{"compound": "hexagonal Hf3Zr3CoSb2", "space_group": "#189", "system": "neutral antimony vacancy, 27-atom simulation cell", "method": "OFR2", "average DOS within approximately ±0.4 eV of the Fermi level [states/eV per atom]": 0.959}
{"compound": "tetragonal FePt2Ga", "space_group": "#139", "system": "neutral gallium-on-platinum antisite defect, 32-atom simulation cell, with respect to the elemental phases", "method": "r²SCAN", "energy of formation [eV]": 1.3}
{"compound": "Ba2CoN2", "system": "(001) thin film, slab thickness of about 13 Å, indexed in the ordered cell, N atoms nearest the surface replaced with O", "method": "GGA-PBEsol", "average DOS within approximately ±0.2 eV of the Fermi level [states/eV per atom]": 0.202, "degree of spin polarisation around EF [%]": -71.20, "largest local magnetic moment (spin contribution) [μ_B]": 1.451}
{"compound": "monoclinic PdCo7Si2Ge2", "space_group": "#6", "method": "HSE", "average DOS within approximately ±0.4 eV of the Fermi level [states/eV per atom]": 0.193, "degree of spin polarisation around EF [%]": 11.67, "largest local magnetic moment (spin contribution) [μ_B]": 1.749}
{"compound": "tetragonal Ca2Pt3InAl4", "space_group": "#115", "system": "yttrium replacing calcium, Y doping level: 25%", "method": "HSE", "average DOS within approximately ±0.4 eV of the Fermi level [states/eV per atom]": 0.413}
{"compound": "In3SeF7", "system": "neutral fluorine vacancy (site 1 of 3) in a sheet, 33-atom simulation cell", "method": "WC", "computed maximum gap around the Fermi energy [eV]": 2.910, "computed gap between the highest occupied and lowest unoccupied levels [eV]": 0.000}
{"compound": "cubic MgLaAgIn(110) surface", "space_group": "#216", "system": "film thickness 10.3 Å", "method": "HSE", "remark": "doubtful", "average DOS within approximately ±0.2 eV of the Fermi level [states/eV per atom]": 0.494}
{"compound": "CrAl12", "system": "(001) thin film, about 8 Å thick, with zinc in place of the outermost aluminum", "method": "HSEsol", "average DOS within approximately ±0.2 eV of the Fermi level [states/eV per atom]": 0.299, "largest local magnetic moment (spin contribution) [μ_B]": 3.243}
{"compound": "CaSnO3", "space_group": "P21/c", "system": "neutral O vacancy (next to 2 Ca and 2 Sn), 40-atom cell, from the pure elements", "method": "GGA-PBEsol", "energy of formation [eV]": 4.2}
{"compound": "rhombohedral bismuth selenide", "space_group": "#167", "method": "r²SCAN", "unit-cell edge length a [angstrom]": 7.430, "unit-cell edge length c [angstrom]": 19.75}
{"compound": "tetragonal RbKMg2H6", "space_group": "#123", "system": "sodium replacing potassium, substituted fraction x = 1/4", "method": "r²SCAN", "unit-cell edge length a [angstrom]": 4.028, "unit-cell edge length c [angstrom]": 8.056, "mean dopant–neighbour distance over the 12 closest atoms [angstrom]": 2.793, "lattice volume change on a per-atom basis [%]": -1.321}
{"compound": "trigonal MgY2Rh3(10-10) surface", "space_group": "#164", "system": "film thickness 12.1 Å", "method": "HSE", "remark": "doubtful", "average DOS within approximately ±0.2 eV of the Fermi level [states/eV per atom]": 0.241}
{"compound": "rhombohedral TiCoSi4(11-20) surface", "space_group": "#166", "system": "film thickness 3.6 Å", "method": "PBEsol+DMFT", "largest paramagnetic-state d-shell local moment at long times [μ_B]": 0.269, "max. d-shell μ_inst [μ_B]": 1.658, "m*/m_band": 1.226}
{"compound": "tetragonal Ta5B2Ge", "space_group": "#140", "method": "MN12-L", "average DOS within approximately ±0.4 eV of the Fermi level [states/eV per atom]": 0.311}
{"compound": "monoclinic Pt2Pd8Sn(001) surface", "space_group": "#12", "system": "film thickness 17.8 Å", "method": "HSE", "computed energy gap [eV]": 0.0}
{"compound": "rhombohedral HfTa2Nb2", "space_group": "#166", "system": "neutral niobium vacancy, 35-atom simulation cell", "method": "HSE", "average DOS within approximately ±0.4 eV of the Fermi level [states/eV per atom]": 0.972}
{"compound": "monoclinic ordered GaSe0.5S0.5", "space_group": "#10", "system": "2D sheet, 1-layer", "method": "r2SCAN+D3(BJ)", "electron effective mass m* [m_0]": 0.22}
{"compound": "trigonal zirconium molybdate", "space_group": "#164", "method": "r2SCAN+D3(BJ)", "unit-cell edge length a [angstrom]": 5.892, "unit-cell edge length c [angstrom]": 5.801}
{"compound": "tetragonal Y2ZrP3(100) surface", "space_group": "#139", "system": "film thickness 3.9 Å", "method": "DFT-LDA", "WF [eV]": 3.6}
{"compound": "L21 DyAu2In", "method": "GGA-PBEsol", "ΔHf [eV atom⁻¹]": -0.7}
{"compound": "Bi2Te3-type In2Te3", "space_group": "R-3m", "method": "HSE03", "average DOS within approximately ±0.4 eV of the Fermi level [states/eV per atom]": 0.259}
{"compound": "monoclinic ordered Cs0.4Na0.6Br", "space_group": "#12", "method": "PET-OMat-S+D3(BJ) (machine-learned potential)", "atomic volume [Å³ per atom]": 34}
{"compound": "rhombohedral palladium trifluoride", "space_group": "#167", "system": "neutral fluorine vacancy, 32-atom simulation cell", "method": "r²SCAN", "average DOS within approximately ±0.4 eV of the Fermi level [states/eV per atom]": 0.498}
{"compound": "tetragonal HfCo2B2", "space_group": "#139", "system": "phosphorus replacing boron, substituted fraction x = 1/10", "method": "r²SCAN", "unit-cell edge length a [angstrom]": 3.458, "unit-cell edge length c [angstrom]": 8.558, "mean dopant–neighbour distance over the 5 closest atoms [angstrom]": 2.128, "lattice volume change on a per-atom basis [%]": 2.315}
{"compound": "tetragonal TiAu4", "space_group": "#87", "system": "hafnium replacing gold, Hf doping level: 25%", "method": "r²SCAN", "unit-cell edge length c [angstrom]": 3.398, "mean dopant–neighbour distance over the 12 closest atoms [angstrom]": 3.003, "lattice volume change on a per-atom basis [%]": 6.289}
{"compound": "InGa3P3Sb", "space_group": "P3m1", "method": "PET-OMat-S (machine-learned potential)", "Hill-averaged shear modulus GH [GPa]": 30.56, "Hill-averaged Young's modulus [GPa]": 78.05, "elastic constant C11 [GPa]": 103.8, "elastic constant C12 [GPa]": 39.86, "elastic constant C13 [GPa]": 26.16, "elastic constant C33 [GPa]": 134.3}
{"compound": "triclinic Sn5SiGe6", "space_group": "#1", "system": "neutral tin vacancy (next to 1 Ge and 3 Sn), 24-atom simulation cell, with respect to the elemental phases", "method": "DFT-LDA", "remark": "doubtful: it includes the strain energy of another functional's geometry", "energy of formation [eV]": 1.6}
{"compound": "MgLa2VO6", "space_group": "R-3", "method": "DFT-LDA", "largest local magnetic moment (spin contribution) [μ_B]": 0.886}
{"compound": "tetragonal TiZnIn2", "space_group": "#123", "system": "cadmium replacing zinc, substituted fraction x = 1/8", "method": "HSE", "substitution energy E_sub [eV]": 0.3}
{"compound": "orthorhombic Fe3Al2(100) surface", "space_group": "#43", "system": "film thickness 4.3 Å", "method": "r²SCAN", "remark": "doubtful: the cell's symmetry or starting geometry may have kept it from a lower structure", "WF [eV]": 4.5}
{"compound": "YbPd2Si", "system": "(010) thin film, about 10 Å thick, with platinum in place of the outermost palladium", "method": "r²SCAN", "WF [eV]": 4.3}
{"compound": "rhombohedral AgNCO", "space_group": "#148", "system": "arsenic replacing nitrogen, substituted fraction x = 1/12", "method": "HSE", "substitution energy E_sub [eV]": 2.2}